DFT results

ωB97X-D3(BJ) predicts that the formation of RuH(NH2)Cl2(CO)2 from RuCl2(CO)2 and NH3 by gas-phase oxidative addition has a Hirshfeld charge on the Ru in the first reactant of 0.47 e, a N-H distance (reacting bond in the second reactant) of 1.01 Å, a N-H Mayer bond order (reacting bond in the second reactant) of 1.00 and a Hirshfeld charge on the N in the second reactant of -0.33 e. HSE06 on r2SCAN geometries gives an In atom (bonded to 5 O at 2.05 to 2.32 Å) in amorphous mixed oxide of indium, gallium and zinc in the atomic proportions 1:3:2 (pristine, quenched model 7) (remark: such values missed their lab check, which had only other elements; a learned potential made the glass) a quadrupole coupling C_Q of ¹¹⁵In of -374 MHz. r2SCAN+rVV10//rev-vdW-DF2 predicts that NbCl3* on Si-terminated NbSi2(10-12) (remark: the same calculation in rev-vdW-DF2 missed its lab check; the surface itself rearranges) has an adsorption energy (negative if bound) of -4.39 eV and a formation energy (against Nb(s), HCl(g) and H2(g)) of -5.02 eV. DFT (r2SCAN) predicts that Cu_Si in Si (remark: may be far off, from a poor partition) has a Bader charge of the Cu atom (defect charge 0) of -0.37 e, a Bader charge of the Cu atom (defect charge -1) of -0.44 e and a Bader charge of the Cu atom (defect charge -2) of -0.46 e. rev-vdW-DF2 gives the reaction Mo(CO)2* → Mo(CO)* + CO* on Mo(111) (remark: the saddle has no imaginary mode on a rigid slab) a Mo-C distance in the transition state (breaking bond) of 3.41 Å, a net Bader charge on the adsorbate in the transition state of -1.61 e and a zero-point correction to the forward barrier of -0.02 eV. HSE06-D3(BJ)//r2SCAN+rVV10 with a ωB97M-V cluster correction predicts that the etch step (*O)SiF3 + CF4(g) → *OCF3 + SiF4(g) (CF4 breaking the last Si-O back bond; once the site has reacted with 1 HF) on amorphous SiO2 with 4.1 × 10¹⁴ F atoms/cm² (Si site with initial Si-F bond lengths of 1.56, 1.57 and 1.57 Å and Si-O of 1.61 Å, cleavage of the 1.61 Å bond, 1.45 nm² surface cell) (remark: not checked against measurements; one patch of a glass that a learned potential made; one site of one small amorphous model; the surface is metastable, as it has a lower form) has an adsorption energy before reaction (negative if bound) of -0.13 eV, a reaction energy (from the separated reactants to the separated products) of 0.09 eV, a reaction energy (from the separated reactants to the adsorbed products, before desorption) of -0.21 eV and a desorption energy of the gaseous product of 0.31 eV. hybrid DFT (HSE06) predicts that O-site Cl in amorphous In-Ga mixed oxide ([In]:[Ga] = 3:1) (on a threefold-coordinated O site with Ga (1.81, 1.99 Å) and In (2.10 Å) neighbors in the pristine host) (remark: a learned potential made the glass; not checked against measurements; one site in one model; the ion has left its site, so it's more like an interstitial near a neutral vacancy) has a transition level below conduction band (+1/-1) of -0.48 eV. LAK on r2SCAN geometries gives an In atom (bonded to 5 O; to 6 O without the defect; 3.93 Å from the defect) at an O vacancy holding two H (charge 0; as two H on metals; the missing O was bonded to 1 In, 1 Ga and 1 Zn; nearest metals Zn at 2.1 Å, In at 2.1 Å, Zn at 2.7 Å, Ga at 3.0 Å and Ga at 3.1 Å) in a-InGaZnO4 model prepared by cooling at 3 K/ps (remark: such values missed their lab check, which had only other elements; a learned potential made the glass; the sign means little, as η is near 1) a quadrupole coupling C_Q of ¹¹⁵In of -297 MHz. r2SCAN+rVV10 gives H2S on AlN(10-10) with every surface Al bonded to one F and every surface N bonded to one H (associative (non-dissociative) adsorption at 1.08 nm⁻²) (remark: not checked against measurements) an adsorption energy (negative if bound) of -0.47 eV. RPBE on rescaled rev-vdW-DF2 geometries gives the Al-terminated RuAl(100) slab with Nb substituted at one Al site 5.8 Å below the surface (remark: the same calculation in rev-vdW-DF2 missed its lab check on pure metals) a substitution energy (Nb taken from solid Nb, Al returned to solid Al) of -0.20 eV. DFT-PBEsol gives H diffusing interstitially in CaF2 (space group #225) (path: the lowest for long-range travel, charge -1) (remark: not checked against measurements) a migration barrier of 0.57 eV. CCSD(T)//ωB97X-D3(BJ) gives the gas-phase dissociative ionization e⁻ + CrMe2 → CrMe⁺ + CH3 + 2 e⁻ (remark: not checked against measurements) a thermochemical threshold energy at 0 K of 9.36 eV. RPBE gives Co_6/TiN(111)-Ti (clean surface, Ti-terminated) (unreacted with the surface) (remark: the same calculation in r2SCAN+rVV10 missed its lab check; the slab's magnetism may be an artefact) an energy of the heaped or upright form less the flat-lying form of 1.53 eV. r2SCAN+rVV10 gives the 180° DW on (010) in o-ZrO2 (Pca21) (with the tetragonal pattern kept and the polar layers shifted by half a cell) (remark: not checked against measurements) a computed band gap (of a single domain, on the supercell's k-mesh) of 4.41 eV, a computed band gap (with the walls, on the supercell's k-mesh) of 4.38 eV, a valence band edge relative to a single domain's of 0.04 eV and a conduction band edge relative to a single domain's of 0.02 eV. PBEsol + dilute-defect thermodynamics gives interstitial Si in CaSi2 (space group R-3m) (Si-Si dumbbell on Si's site, oriented about ⟨010⟩) (remark: not checked against measurements) an effective (Arrhenius) formation energy at 300 °C (stoichiometric crystal) of 1.78 eV, an effective (Arrhenius) formation energy at 300 °C (0.2 at.% excess Ca) of 2.86 eV and an effective (Arrhenius) formation energy at 300 °C (0.2 at.% excess Si) of 1.36 eV. HSE06//r2SCAN+rVV10 gives hydroxylated bixbyite In2O3(111) (3.4 bridging OH nm⁻²) after exchange of 2.3 OH nm⁻² for Br (A = 1.78 nm² per surface cell) a highest occupied level of the slab's upper half (relative to vacuum) of -7.74 eV and a lowest unoccupied level of the slab's upper half (relative to vacuum) of -4.90 eV. scalar-relativistic LDA gives the ruthenium–silver neutral-atom pair in isolation (lowest-energy state found, with respect to the isolated atoms) (remark: not checked against measurements) an interaction energy (2.4 Å apart) of -2.285 eV. r2SCAN with spin–orbit coupling gives TaPt2 (space group Cmcm) (r2SCAN structure, axes c < b < a) a ballistic conductance per area (across the (111) plane) of 0.452 ×10¹⁵ S/m². rev-vdW-DF2 gives Ti adatom on free-standing monolayer 2H-WTe2 (remark: such values missed their lab check) a transition level above valence band (+2/+1) of -1.12 eV, a transition level below conduction band (+2/+1) of 2.21 eV and a transition level relative to the vacuum level (+2/+1) of -6.01 eV. HSE06 on r2SCAN+rVV10 geometries predicts that layered hexagonal GaN doped with 8.33 cat% Sc, held flat (εxx = εyy = -3% referred to the wurtzite phase's (0001) plane, one SQS realization, Ga44Sc4N48) (remark: this method missed its lab check) has a computed band gap (counting any defect levels) of 2.96 eV. RPBE//r2SCAN+rVV10 gives an inhibitor layer of thiophene (bound by thiophene → C4H4S*) on clean Ru(0001) (slab cell with a surface area of 1.57 nm²) (remark: r2SCAN+rVV10 missed its lab check on layers' densities and losses; a denser layer of further products may form) a saturation coverage (until sites run out or further molecules gain over 2.2 eV less than the first) of 2.5 molecules per nm². CCSD(T)//ωB97X-D3(BJ) gives gaseous VMe3 (name: trimethylvanadium) (remark: not checked against measurements; spin-contaminated) a vertical ionization energy of 8.05 eV. transition-state theory on rev-vdW-DF2//r2SCAN+rVV10 gives the reaction SiH3CH3(g) → SiH2CH3* + H* (dissociative adsorption) at the two atoms of one dimer (bare Si and bare Si) on clean Si(001)-(2×1) with a subsurface Ge atom under the reaction site (lateral cell area of 2.36 nm²) (remark: r2SCAN+rVV10 missed its lab check on barriers) a log10 of the rate constant of crossing the barrier in s⁻¹ (from the adsorbed state, 800 °C) of 10.6 and a log10 of the rate constant of crossing the barrier in s⁻¹ (from the adsorbed state, 1000 °C) of 10.9. DD-r2SCAN + one-dimensional multiphonon theory with HSE06 coupling predicts that As_O in monoclinic HfO2 (space group #14) (at the O site with 4 Hf neighbors (average distance 2.20 Å), spin moment 0 μB in the +3 charge state and 1 μB in the +2 charge state, with the +2 charge state in a metastable structure) (remark: it has rearranged away from the named sites; one charge is never the lowest (negative U); from an extrapolated curve; near or past the s-wave limit, so it only shows fast capture; such values missed their lab check badly, and real capture can be far faster) has a direct multiphonon capture cross-section at 300 K (electron capture at charge +3) of 2.2e-15 cm².